DFT results

[r2SCAN+U] AgMnF4 (space group P21/c): ρ = 5.08 g/cm³, decomposition energy ΔEd (compound minus competing phases) = -14 meV atom⁻¹
[r2SCAN] LiSiBO4 (space group R3): ρ = 2.82 g/cm³, decomposition energy ΔEd (compound minus competing phases) = 28 meV atom⁻¹, E_coh = 6.14 eV per atom
[r2SCAN] Li2TiGeO5 (space group Aem2): ρ = 3.68 g/cm³, decomposition energy ΔEd (compound minus competing phases) = 1 meV atom⁻¹, E_coh = 5.41 eV per atom
[r2SCAN+U] Ba4Cu3CrO8 (space group P4_2/mmc): ρ = 6.25 g/cm³, decomposition energy ΔEd (compound minus competing phases) = 61 meV atom⁻¹
[PBE] Na3YBr6 (sodium yttrium bromide) (space group R3): ρ = 3.29 g/cm³, decomposition energy ΔEd (compound minus competing phases) = 3 meV atom⁻¹, E_coh = 3.29 eV per atom
[r2SCAN] InOF (indium oxide fluoride) (space group Cmmm): ρ = 6.07 g/cm³, decomposition energy ΔEd (compound minus competing phases) = 70 meV atom⁻¹, E_coh = 4.27 eV per atom; vs experiment: InOF (Fddd): density 6.6 g/cm³
[r2SCAN+U] Fe5Ti3O12 (space group P1): ρ = 4.87 g/cm³, decomposition energy ΔEd (compound minus competing phases) = 17 meV atom⁻¹
[r2SCAN+U] FeClF2 (space group P4/mmm): ρ = 3.05 g/cm³, decomposition energy ΔEd (compound minus competing phases) = 65 meV atom⁻¹